First-principles data

At the hybrid DFT (HSE06) level, triclinic InFeF6 (P-1) shows a calculated band gap of 5.11 eV. At the hybrid DFT (HSE06) level, orthorhombic AlB2PAs2 (Imm2) (+2% uniaxial strain along [010]) shows a calculated band gap of 1.42 eV. At the HISS level, rhombohedral Ga4Al3Sb7 (R3m) shows a calculated band gap of 1.43 eV. According to AM05, B4N2PAs (R3m) (+2.4% uniaxial strain along [11-20]) has a calculated band gap of 0.00 eV.